Crystal & Case & Theory & Remark & Result \\
\hline
NbOI$_{2}$-structured monolayer TiOF$_{2}$ & relaxed from a polar start & LDA & not checked against measurements; the polar form is unstable; another form is lower than the polar one & lattice constant along the metal-oxygen chain axis 3.697 Å; lattice constant along the halogen-bridged axis 6.018 Å; thickness between its outer atomic planes 2.46 Å; metal dimerization (long minus short metal-metal distance across the halogen bridges) 0.000 Å; in-plane 2D polarization 218 pC/m; effective charge of a metal atom over its polar displacement 9.8 e \\
single-layer NbOI$_{2}$-type TaOBrI in which Br and I occupy alternate bridge sites and each short metal pair straddles a bridging Br & relaxed from a polar start & PBEsol & not checked against measurements; it has no polar well & lattice constant along the metal-oxygen chain axis 3.854 Å; lattice constant along the halogen-bridged axis 7.222 Å; thickness between its outer atomic planes 4.20 Å; metal dimerization (long minus short metal-metal distance across the halogen bridges) 1.279 Å \\